DFT results

Formula & Symmetry & System & Method & Remark & IP [eV] \\
\hline
Bi2AgSe3Cl & P21/m & (010) surface plane, 6.1 Å thin film & HSE06 & - & 5.83 \\
ZnCdO2 & Cmc21 & (010) surface plane, 12.6 Å thin film & BEEF-vdW & - & 5.57 \\
PdTeO3 & P21/m & sheet, 1 layer & rVV10 & - & 4.75 \\
BiBa2KO5 & Immm & (100) surface plane, 8.6 Å thin film & r2SCAN & - & 4.18 \\
SrGaTaO5 & C2/c & (110) surface, 10.4 Å film & N12-SX & - & 6.83 \\
Sc2SbAsSTe5 & - & nanosheet & optB88-vdW & doubtful & 5.07 \\
LaMgNO & Pca21 & (100) surface plane, 14.2 Å thin film & vdW-DF3-opt1 & - & 3.61 \\
Al2Ga3As5 & I-4m2 & (100) surface plane, 4.0 Å thin film & PBEsol & - & 5.41 \\
Y2SrF8 & C2 & (001) surface plane, 15.4 Å thin film & LDA & - & 8.29 \\
PdCsBr3 & C2/m & (010) surface plane, 10.7 Å thin film & PBEsol & - & 6.10 \\
Mn2SrF6 & P-31m & (10-11) surface plane, 10.5 Å thin film & PBEsol & - & 4.48 \\
CdTlAsBr6 & P312 & (11-20) surface plane, 13.9 Å thin film & HISS+SOC & - & 7.62 \\
beta-TaNO & P21/c & (100) surface, 9.8 Å film & HSE06 & - & 7.62 \\
InHgCuTe3 & Cm & (010) surface plane, 11.1 Å thin film & MGGAC & - & 5.14 \\
PbO & P63mc & sheet, 4 layers & LDA & doubtful & 4.33 \\
Zn3Hg2Se5 & Imm2 & (100) surface plane, 6.2 Å thin film & PBEsol & - & 5.52 \\